Computed values

Q: What does r2SCAN+rVV10 give for C28H18N4O2 in P-1?
A: The electron effective mass m* is 1.70 m0.

Task: estimate the r2SCAN+rVV10 result for triclinic C9H14CuF3O3S in #2.
Answer: electron effective mass m* 9.80 m0

Q: What does r2SCAN+rVV10 give for RbMgAlSb2 in C2/m?
A: The electron effective mass m* is 0.29 m0.

Q: What does r²SCAN give for rhombohedral LiGaGeO4 in #148?
A: The electron effective mass m* is 0.44 m0.

Q: What does r²SCAN give for CaBe2P2 in P-3m1?
A: The electron effective mass m* is 0.45 m0.

Task: estimate the r2SCAN+rVV10 result for Cs3Al2As3 in P21/m.
Answer: electron effective mass m* 0.52 m0

Task: estimate the r²SCAN result for rhombohedral Cs2CaTa6Cl18 in #148.
Answer: electron effective mass m* 12.00 m0

Q: What does r2SCAN+rVV10 give for triclinic Ca(H2PO4)2·H2O in #2?
A: The electron effective mass m* is 0.59 m0.